Calculated properties

Calculations on V2NAs (space group P63/mmc) with r²SCAN yield an e-ph resistivity at 300 K (I ∥ ab) of 65.61 μΩ-cm, a phonon resistivity ρph parallel to c at T = 300 K of 55.04 μΩ-cm, a λep of 1.096 and a conduction-electron mean free path at 300 K of 1.579 nm.
With GGA-PBEsol, we obtain for Li5In4 intermetallic (space group P-3m1) an e-ph resistivity at 300 K (I ∥ ab) of 13.09 μΩ-cm, a phonon resistivity ρph parallel to c at T = 300 K of 13.41 μΩ-cm, a λep of 0.254 and a conduction-electron mean free path at 300 K of 18.24 nm.
Calculations on Ru2Ni intermetallic (space group I4/mmm) with r²SCAN yield an e-ph resistivity at 300 K (I ∥ ab) of 10.68 μΩ-cm, a phonon resistivity ρph parallel to c at T = 300 K of 17.91 μΩ-cm and a conduction-electron mean free path at 300 K of 4.702 nm.
With r²SCAN, we obtain for Ge2Pd5Si3 (space group P4/mmm) (using the Ru5Ge2Si3 cell parameters) an e-ph resistivity at 300 K (I ∥ ab) of 11.38 μΩ-cm, a phonon resistivity ρph parallel to c at T = 300 K of 17.76 μΩ-cm, a λep of 0.481 and a conduction-electron mean free path at 300 K of 8.181 nm.
Calculations on ScAg5Si (space group P4/mmm) (on the lattice of ScPt5Si) with r²SCAN yield an e-ph resistivity at 300 K (I ∥ ab) of 11.01 μΩ-cm, a phonon resistivity ρph parallel to c at T = 300 K of 14.74 μΩ-cm, a λep of 0.371 and a conduction-electron mean free path at 300 K of 7.934 nm.
Calculations on tantalum iridium germanide (TaIrGe) (space group P-6m2) with r²SCAN yield an e-ph resistivity at 300 K (I ∥ ab) of 19.99 μΩ-cm, a phonon resistivity ρph parallel to c at T = 300 K of 24.48 μΩ-cm, a λep of 0.254 and a conduction-electron mean free path at 300 K of 12.43 nm.
Calculations on Pd3MgCu2 intermetallic (space group P-3m1) (using the Pd3AgCu2 cell parameters) with r²SCAN yield an e-ph resistivity at 300 K (I ∥ ab) of 3.517 μΩ-cm, a phonon resistivity ρph parallel to c at T = 300 K of 4.362 μΩ-cm, a λep of 0.142 and a conduction-electron mean free path at 300 K of 26.33 nm.
Calculations on TiRhSn (space group P63/mmc) with r²SCAN yield an e-ph resistivity at 300 K (I ∥ ab) of 41.94 μΩ-cm, a phonon resistivity ρph parallel to c at T = 300 K of 12.96 μΩ-cm, a λep of 0.504 and a conduction-electron mean free path at 300 K of 4.543 nm.
With GGA-PBEsol, we obtain for ZrSi2 (space group P6422) an e-ph resistivity at 300 K (I ∥ ab) of 23.65 μΩ-cm, a phonon resistivity ρph parallel to c at T = 300 K of 33.45 μΩ-cm, a λep of 0.535 and a conduction-electron mean free path at 300 K of 5.503 nm. When ZrSi2 (Cmcm) is measured, the resistivity is 35 μΩ cm.
With r²SCAN, we obtain for zirconium aluminum carbide (ZrAlC2) (space group P4/mmm) an e-ph resistivity at 300 K (I ∥ ab) of 47.21 μΩ-cm, a phonon resistivity ρph parallel to c at T = 300 K of 16.35 μΩ-cm, a λep of 0.995 and a conduction-electron mean free path at 300 K of 3.573 nm.
Calculations on Ti2VMoN4 (space group P-6m2) with r²SCAN yield an e-ph resistivity at 300 K (I ∥ ab) of 37.91 μΩ-cm, a phonon resistivity ρph parallel to c at T = 300 K of 540.7 μΩ-cm, a λep of 0.544 and a conduction-electron mean free path at 300 K of 2.499 nm.
Calculations on LaScPd2Ga2 (space group P-3m1) with r²SCAN yield an e-ph resistivity at 300 K (I ∥ ab) of 49.37 μΩ-cm, a phonon resistivity ρph parallel to c at T = 300 K of 54.59 μΩ-cm, a λep of 0.682 and a conduction-electron mean free path at 300 K of 3.428 nm.
With r²SCAN, we obtain for CLu2S (space group P6_3/mmc) (using the Sc2CS cell parameters) (remark: doubtful) an e-ph resistivity at 300 K (I ∥ ab) of 38.25 μΩ-cm, a phonon resistivity ρph parallel to c at T = 300 K of 80.92 μΩ-cm, a λep of 0.118 and a conduction-electron mean free path at 300 K of 23.62 nm.
Calculations on NbTa2W3 intermetallic (space group P-3m1) with r²SCAN yield an e-ph resistivity at 300 K (I ∥ ab) of 8.135 μΩ-cm, a phonon resistivity ρph parallel to c at T = 300 K of 8.462 μΩ-cm, a λep of 0.508 and a conduction-electron mean free path at 300 K of 9.628 nm.
Calculations on Ru3Ni intermetallic (space group P-6m2) with r²SCAN yield an e-ph resistivity at 300 K (I ∥ ab) of 10.12 μΩ-cm, a phonon resistivity ρph parallel to c at T = 300 K of 13.86 μΩ-cm, a λep of 0.376 and a conduction-electron mean free path at 300 K of 6.126 nm.
With r²SCAN, we obtain for Hf2Nb2Al3 intermetallic (space group P6/mmm) (using the Hf2Zr2Al3 cell parameters) an e-ph resistivity at 300 K (I ∥ ab) of 88.32 μΩ-cm, a phonon resistivity ρph parallel to c at T = 300 K of 67.20 μΩ-cm, a λep of 0.878 and a conduction-electron mean free path at 300 K of 2.497 nm.
With r²SCAN, we obtain for ScNiGa5 intermetallic (space group P4/mmm) an e-ph resistivity at 300 K (I ∥ ab) of 11.32 μΩ-cm, a phonon resistivity ρph parallel to c at T = 300 K of 27.95 μΩ-cm, a λep of 0.399 and a conduction-electron mean free path at 300 K of 9.152 nm.
Calculations on MgZrRuCu intermetallic (space group P4mm) with r²SCAN yield an e-ph resistivity at 300 K (I ∥ ab) of 27.95 μΩ-cm, a phonon resistivity ρph parallel to c at T = 300 K of 22.93 μΩ-cm, a λep of 0.435 and a conduction-electron mean free path at 300 K of 5.324 nm.
With r²SCAN, we obtain for barium gold silicide (Ba2AuSi) (space group R3m) an e-ph resistivity at 300 K (I ∥ ab) of 39.68 μΩ-cm, a phonon resistivity ρph parallel to c at T = 300 K of 154.8 μΩ-cm, a λep of 0.339 and a conduction-electron mean free path at 300 K of 7.705 nm.
Calculations on Zr2Ru intermetallic (space group I4/mmm) with r²SCAN yield an e-ph resistivity at 300 K (I ∥ ab) of 20.62 μΩ-cm, a phonon resistivity ρph parallel to c at T = 300 K of 55.81 μΩ-cm, a λep of 0.534 and a conduction-electron mean free path at 300 K of 4.596 nm.
Calculations on TiNi6In intermetallic (space group P4/mmm) (using the VNi6In cell parameters) with r²SCAN yield an e-ph resistivity at 300 K (I ∥ ab) of 15.23 μΩ-cm, a phonon resistivity ρph parallel to c at T = 300 K of 19.94 μΩ-cm, a λep of 0.118 and a conduction-electron mean free path at 300 K of 13.32 nm.
With r²SCAN, we obtain for SrRuIrAs2 (space group I-4m2) an e-ph resistivity at 300 K (I ∥ ab) of 43.63 μΩ-cm, a phonon resistivity ρph parallel to c at T = 300 K of 81.25 μΩ-cm, a λep of 0.478 and a conduction-electron mean free path at 300 K of 4.566 nm.
Calculations on Zr2PdCu3In2 intermetallic (space group P-4m2) with r²SCAN yield an e-ph resistivity at 300 K (I ∥ ab) of 19.61 μΩ-cm, a phonon resistivity ρph parallel to c at T = 300 K of 19.25 μΩ-cm, a λep of 0.231 and a conduction-electron mean free path at 300 K of 11.07 nm.
Calculations on Y2ScZn intermetallic (space group P4mm) with r²SCAN yield an e-ph resistivity at 300 K (I ∥ ab) of 83.27 μΩ-cm, a phonon resistivity ρph parallel to c at T = 300 K of 146.0 μΩ-cm, a λep of 0.445 and a conduction-electron mean free path at 300 K of 2.935 nm.